Simulation summary

Q: What does r²SCAN shifted to the HSE06 gap give for cation-ordered orthorhombic N2TiZn?
A: The photon energy hν at the 1 per micron onset of direct absorption is 3.97 eV, the calculated optical absorption onset relative to E_g is 0.43 eV, the photon energy hν at the 10 per micron onset of direct absorption is 4.01 eV, the linear absorption coefficient (direct transitions, 589 nm) is 0.00 per μm and the ideal solar cell efficiency η (thickness L = 0.5 μm, direct absorption) is 0.0 %.

Task: estimate the DFT (r2SCAN) result for tetragonal Be3Pt4Ta (P4/mmm, no. 123).
Answer: ε_1 at 633 nm -2.0 and imaginary part of the relative permittivity at 633 nm 23

Task: estimate the DFT (r2SCAN) result for tetragonal AuBi2Rh2 (P4/mbm, no. 127).
Answer: interband imaginary permittivity ε″ at 0.5 eV 89, interband imaginary permittivity ε″ at 0.75 eV 69, interband imaginary permittivity ε″ at 1 eV 54, interband imaginary permittivity ε″ at 1.25 eV 33, interband imaginary permittivity ε″ at 1.5 eV 24 and interband imaginary permittivity ε″ at 2 eV 18

Q: What does r²SCAN+U give for tetragonal F5K2Ni (P4/mmm, no. 123)?
A: The average Bader volume per K atom is 19.1 Å³, the average Bader volume per Ni atom is 6.9 Å³ and the average Bader volume per F atom is 14.6 Å³.

Task: estimate the DFT (r2SCAN) result for orthorhombic Ge12Ni3Y4 (Pmm2, no. 25).
Answer: DOS at E_F 0.26 per eV per atom

Q: What does DFT (r2SCAN) give for CoSn (P63/mmc)?
A: The Co 3d electron count per atom (filled states) is 7.9, the band center ε_3d − E_F of occupied Co states is -2.13 eV, the Sn 5s electron count per atom (filled states) is 1.5, the band center ε_5s − E_F of occupied Sn states is -7.43 eV, the Sn 5p electron count per atom (filled states) is 2.7 and the band center ε_5p − E_F of occupied Sn states is -3.28 eV.

Task: estimate the DFT (r2SCAN) result for the 237Np Mössbauer effect in monoclinic Cl5NpTl (C2/c, no. 15).
Answer: Np isomer shift δ (vs. NpAl2) -3 mm/s

Task: estimate the r²SCAN+rVV10 result for triclinic C16H14Cu2I2S2 (P-1, no. 2).
Answer: E_form 0.04 eV atom⁻¹

Q: What does DFT (r2SCAN) give for Sc4NbZn5 (P4/mmm)?
A: The bare conduction-electron plasma energy E_p is 3.45 eV, the minimum Drude plasma frequency over polarization directions is 3.23 eV, the energy of the lowest plasmon mode is 14.06 eV, the total solar absorptance of an opaque surface is 47 %, the daylight transmission at 10 nm thickness is 26 % and the width of the hyperbolic region is 0.00 eV.

Q: What does r²SCAN + spin-orbit coupling give for cubic Cl6Cs2SnZn (Fm-3m, no. 225)?
A: The valence-band spin splitting is 0.00 meV, the linear-in-k valence-band spin-splitting parameter is 0.00 eV Å, the conduction-band spin splitting is 0.00 meV and the spin-splitting parameter α of the conduction band is 0.00 eV Å.

Task: estimate the DFT (r2SCAN) result for orthorhombic ordered Ga0.5Al0.5N (Pmc21, no. 26).
Answer: bulk elastic modulus 204 GPa

Task: estimate the r²SCAN+rVV10 result for triclinic C16H14CoN2O5 (P-1, no. 2).
Answer: electron effective mass 8.30 mₑ

Task: estimate the DFT (r2SCAN) result for monoclinic Al5Zn7 (C2/m, no. 12).
Answer: calculated energy gap 0.00 eV

Q: What does r²SCAN+rVV10 give for rhombohedral CdK2S8Zr3 (R3m, no. 160)?
A: The average Bader volume per K atom is 22.4 Å³, the average Bader volume per Cd atom is 16.2 Å³, the average Bader volume per Zr atom is 12.4 Å³ and the average Bader volume per S atom is 31.5 Å³.

Q: What does DFT (r2SCAN) give for Au3Zn4 (R-3m)?
A: The reflectivity (450 nm) is 55 %, the reflectivity (550 nm) is 77 %, the reflectivity (633 nm) is 82 % and the reflectivity (650 nm) is 83 %.

Task: estimate the DFT (r2SCAN) result for tetragonal NbPtV2 (P42/mmc, no. 131).
Answer: zz component of the Nb electric-field-gradient tensor in its principal axis system 12.0 ×10²¹ V/m², electric field gradient asymmetry η at the niobium nucleus 0.01, Nb quadrupolar coupling constant C_Q (absolute value) 92.5 MHz, highest-frequency Nb NQR line 15.4 MHz, zz component of the V electric-field-gradient tensor in its principal axis system 1.31 ×10²¹ V/m² and electric field gradient asymmetry η at the vanadium nucleus 0.49

Q: What does DFT (r2SCAN) give for rhombohedral C4S8Ta8V (R-3m, no. 166)?
A: The absolute local spin moment on V including SOC is 2.19 Bohr magnetons.

Q: What does DFT (r2SCAN) give for Zr2Zn3In (Fmmm)?
A: The E_form is -0.35 eV atom⁻¹.

Q: What does DFT (r2SCAN) give for orthorhombic CoGa5Ir6 (Immm, no. 71)?
A: The free-carrier plasma frequency is 4.02 eV, the Fermi velocity v_F (rms) is 7.62 ×10⁵ m/s, the product of resistivity and mean free path is 24.9 ×10⁻¹⁶ Ω m², the minimum unscreened plasma frequency is 3.71 eV, the plasma frequency along the direction where it is highest is 4.22 eV and the resistivity–mean free path product along the best axis is 23.2 ×10⁻¹⁶ Ω m².

Q: What does DFT (r2SCAN) give for orthorhombic CrMnZn (Imm2, no. 44)?
A: The perceptual lightness L* is 74, the redness (a*) is 2, the yellowness (b*) is -5 and the chroma C* is 6.

Task: estimate the DFT (r2SCAN) result for the 193Ir Mössbauer effect in tetragonal IrPdSnZn (I-4m2, no. 119).
Answer: δ(Ir) relative to metallic Ir -0.97 mm/s

Q: What does r²SCAN+rVV10 shifted to the HSE06 gap give for monoclinic Ce2Rb3S6Tm (C2/m, no. 12) (remark: 4f levels left out)?
A: The photon energy hν at the 1 per micron onset of direct absorption is 3.11 eV, the calculated optical absorption onset relative to E_g is 0.07 eV, the photon energy hν at the 10 per micron onset of direct absorption is 5.42 eV, the linear absorption coefficient (direct transitions, 589 nm) is 0.00 per μm and the ideal solar cell efficiency η (thickness L = 0.5 μm, direct absorption) is 2.9 %.

Q: What does r²SCAN+rVV10 give for rhombohedral Ga2S4Zn (R-3m, no. 166)?
A: The E_form is -0.81 eV atom⁻¹.

Task: estimate the r²SCAN+rVV10 result for orthorhombic BaCr2Se4 (Pmmn, no. 59).
Answer: volume per atom 25.7 Å³ per atom